Calculated properties

## CaY2O4 (Fd-3m)
DFT-r2SCAN results
Frohlich binding (hole): 303 meV
Frohlich binding (electron): 176 meV

## BaSe2 (C2/c, monoclinic)
DFT-r2SCAN results
Frohlich binding (hole): 46 meV
Frohlich binding (electron): 20 meV

## cristobalite-like GeSe2 (I-42d)
DFT-r2SCAN results
Frohlich binding (hole): 18 meV
Frohlich binding (electron): 21 meV

## Ag3P11 (Cm, monoclinic)
DFT-r2SCAN results
Frohlich binding (hole): 1 meV
Frohlich binding (electron): 2 meV

## corundum (Al2O3)
DFT-r2SCAN results
Frohlich binding (hole): 619 meV
Frohlich binding (electron): 172 meV

## chalcopyrite AgAlTe2
DFT-r2SCAN results
Frohlich binding (hole): 11 meV
Frohlich binding (electron): 6 meV

## SrCa2O3 (P-3m1)
DFT-r2SCAN results
Frohlich binding (hole): 254 meV
Frohlich binding (electron): 157 meV

## MgO2 (Pa-3)
DFT-r2SCAN results
remark: The zero-point shift is larger than 1.5 eV, far beyond any that we have tested, so it's doubtful
Frohlich binding (hole): 402 meV
Frohlich binding (electron): 342 meV

## CsSm2CuSe4 (Cmcm, orthorhombic)
DFT-r2SCAN results
Frohlich binding (hole): 38 meV
Frohlich binding (electron): 37 meV

## CoSbS (Pbca, orthorhombic)
DFT-r2SCAN results
Frohlich binding (hole): 4 meV
Frohlich binding (electron): 4 meV

## tetragonal zircon BiVO4 (I41/amd)
DFT-r2SCAN results
Frohlich binding (hole): 138 meV
Frohlich binding (electron): 220 meV

## SrAl2S4 (Cccm, orthorhombic)
DFT-r2SCAN results
Frohlich binding (hole): 90 meV
Frohlich binding (electron): 76 meV